First-principles data

We ran SCAN on AgGeN (P6_3mc) (remark: doubtful: it includes the strain energy of another functional's geometry) and found that its formation energy from the elements is 0.27 eV per atom. We ran TPSS on Cd3SSeTe (Imm2) (remark: doubtful: it includes the strain energy of another functional's geometry) and found that its formation energy from the elements is -0.52 eV per atom.